decomposition of surface-bound MoBr4 to surface-bound MoBr3 and Br on Mo(110) with 10.7 coadsorbed Si atoms per nm², periodic surface cell of 1.12 square nanometres; r2SCAN+rVV10//rev-vdW-DF2 (remark: the same calculation in rev-vdW-DF2 missed its lab check on clean surfaces' barriers; the clean surface's value is doubtful; no saddle was found on the path; the top lies below the separated reactants or products); energy of the proposed path's top less that on the clean surface, both relative to the gas: 4.04 eV
reaction Ru(dmbd)(CO)3* → Ru(CO)3* + dmbd* on Ru(10-15) precovered with 5.9 CO per nm², 1.69 nm² cell, dmbd: 2,3-dimethylbutadiene; RPBE//rev-vdW-DF2 (remark: the clean surface was searched harder than the layer; no saddle was found on the path); energy of the proposed path's top less that on the clean surface, both relative to the gas: 1.79 eV